{"compound": "amorphous SiO2 with 4.1 OH per nm²", "system": "reaction Ru(PhEt)(Et-chd) → Ru(PhEt)* + Et-chd (Ru(PhEt)(Et-chd) = (1-ethyl-1,4-cyclohexadiene)(ethylbenzene)ruthenium) at a full inhibitor layer of (dimethylamino)trimethylsilane (bound by SiMe3(NMe2) + H* → SiC3H9* + C2H7N; 2.8 per nm²), 1.45 nm² cell, gas at 10 Pa", "method": "transition-state theory on optB88-vdW//r2SCAN+rVV10", "remark": "not checked against measurements; a higher saddle may lie on the way; from a constrained structure, not a true saddle; one patch of a glass that a learned potential made; the constraint may raise the top; the slab has a lower form; the true top may be higher; with estimated vibrations", "log10 of the reaction probability per collision (250 °C)": -35.5}
{"compound": "bare TiN(100) slab", "system": "reaction ZrCp(NMe2)3 → Zr(C5H5)(NMe2)2* + NMe2* (ZrCp(NMe2)3 = (cyclopentadienyl)tris(dimethylamido)zirconium) at a full inhibitor layer of aniline (bound by aniline → C6H6N* + ½ H2; 4.5 per nm²), cell footprint 1.78 nm², gas pressure set to 10 Pa", "method": "transition-state theory on rev-vdW-DF2//r2SCAN+rVV10", "remark": "not checked against measurements; from a constrained structure, not a true saddle; the inhibitors move aside, over an unknown barrier; with estimated vibrations", "log10 of the reaction probability per collision (250 °C)": -55.9}
{"compound": "amorphous HfO2 with 6.7 OH/nm²", "system": "reaction OH* + OctPO3H2 → C8H18O3P* + H2O (with further changes of bonds; OctPO3H2 = octylphosphonic acid), cell footprint 2.39 nm², gas pressure set to 10 Pa", "method": "transition-state theory on HSE06-D3(BJ)//r2SCAN+rVV10", "remark": "r2SCAN+rVV10 missed its lab check on sticking probabilities; a lower path may exist; no saddle was found; one patch of a glass that a learned potential made; with estimated vibrations", "log10 of the reaction probability per collision (250 °C)": 0.0}